DFT results

GAM predicts that hexagonal RbSc2Se4Tl (space group P-6m2, no. 187) has an E_f of -1.08 eV atom⁻¹.

DFT-PBEsol predicts that orthorhombic AgAl4PtSc2 (space group Amm2, no. 38) has an E_f of -0.68 eV atom⁻¹.

DFT-PBEsol gives orthorhombic MgIn2Te4 (magnesium indium telluride) (space group Ama2, no. 40) an E_f of -0.42 eV atom⁻¹.

DFT-PBEsol predicts that Ir6ZnAl5 (space group Cmmm) has an E_f of -0.86 eV atom⁻¹.

DFT-PBEsol predicts that rhombohedral BeCd4S5 (space group R3m, no. 160) has an E_f of -0.62 eV atom⁻¹.

RPA@r2SCAN predicts that rhombohedral CoRuSi2Ti2 (space group R3m, no. 160) has an E_f of -0.26 eV atom⁻¹.

DFT-HSE06 gives tetragonal BiGa4P3 (space group I-42m, no. 121) an E_f of -0.32 eV atom⁻¹.

DFT-r2SCAN gives monoclinic CdHg3S2Te3Zn (space group Pm, no. 6) an E_f of -0.36 eV atom⁻¹.

PBE+U predicts that monoclinic Co3In3O14V2 (space group Cm, no. 8) has an E_f of -1.69 eV atom⁻¹.

DFT-r2SCAN predicts that rhombohedral Br6CaPb2 (space group R-3m, no. 166) (remark: doubtful: it includes the strain energy of another functional's geometry) has an E_f of -1.60 eV atom⁻¹.

DFT (LDA) gives tetragonal Co2FeNi (space group I-4m2, no. 119) an E_f of 0.00 eV atom⁻¹.

DFT-r2SCAN predicts that hexagonal InNi3Sn2 (space group P6/mmm, no. 191) has an E_f of -0.25 eV atom⁻¹.

DFT-PBEsol predicts that orthorhombic CsInTe2 (space group Ama2, no. 40) has an E_f of -0.65 eV atom⁻¹.

DFT-PBEsol gives rhombohedral CaF6Os (space group R-3m, no. 166) an E_f of -2.38 eV atom⁻¹.

DFT-r2SCAN gives MgLa2Co2 (space group Cmmm) (remark: doubtful: it includes the strain energy of another functional's geometry) an E_f of -0.03 eV atom⁻¹.

PET-OMat-S (machine-learned potential) gives wurtzite zinc monosulfide an E_f of -0.82 eV atom⁻¹. In the lab, ZnS (sphalerite, F-43m) shows a formation enthalpy of -205.98 kJ/mol, or -1.0674 eV/atom (298.15 K).

WC predicts that monoclinic Ge2HfO8Si (space group C2/m, no. 12) (remark: doubtful: it includes the strain energy of another functional's geometry) has an E_f of -2.35 eV atom⁻¹.

N12 predicts that monoclinic Ag4In3Sn3 (space group P2/c, no. 13) (remark: doubtful: it includes the strain energy of another functional's geometry) has an E_f of 0.04 eV atom⁻¹.

DFT (LDA) gives trigonal BiCu2LaO4 (space group P-3m1, no. 164) an E_f of -1.74 eV atom⁻¹.

SevenNet-0 (machine-learned potential) gives monoclinic CoHf2Si2 (space group C2/m, no. 12) an E_f of -0.87 eV atom⁻¹.

DFT-PBEsol predicts that CrAu7 (space group P4/mmm) has an E_f of 0.04 eV atom⁻¹.

SCAN predicts that rhombohedral Al3B2N3P2 (space group R3m, no. 160) (remark: doubtful: it includes the strain energy of another functional's geometry) has an E_f of -0.64 eV atom⁻¹.

BEEF-vdW gives tetragonal Co3FeTi4 (space group I4/mmm, no. 139) (I4/mmm site ordering, fraction of unlike pairs = 50%) (remark: doubtful: it includes the strain energy of another functional's geometry) an E_f of -0.37 eV atom⁻¹.

r2SCAN-L predicts that NaInSbH (space group P63mc) (remark: doubtful: it includes the strain energy of another functional's geometry) has an E_f of -0.27 eV atom⁻¹.

r2SCAN+D3(BJ)+SOC predicts that BaRh2Sn (space group P63/mmc) has an E_f of -0.47 eV atom⁻¹.

PET-OMat-S (machine-learned potential) predicts that tetragonal CFeGaZr2 (space group P4/mmm, no. 123) (remark: not the ground state) has an E_f of -0.47 eV atom⁻¹.

SevenNet-0 (machine-learned potential) gives MoSeTe (space group P1) (remark: doubtful: it includes the strain energy of another functional's geometry) an E_f of -0.49 eV atom⁻¹.

OFR2 gives Ti3Fe2Pd (space group P4/mmm) an E_f of -0.44 eV atom⁻¹.

r2SCAN+rVV10 gives ThCr2Si2-type As2BaRh2 (space group I4/mmm, no. 139) (remark: doubtful: it includes the strain energy of another functional's geometry) an E_f of -0.94 eV atom⁻¹.

DFT-PBEsol gives monoclinic As6Ga4In3N (space group Cm, no. 8) an E_f of -0.20 eV atom⁻¹.

PBEsol+D3(BJ) gives In8As7Sb (space group I-42m) (remark: doubtful: it includes the strain energy of another functional's geometry) an E_f of -0.10 eV atom⁻¹.

LAK gives TaZr4W5 (space group P4/mmm) (remark: doubtful: it includes the strain energy of another functional's geometry) an E_f of 0.33 eV atom⁻¹.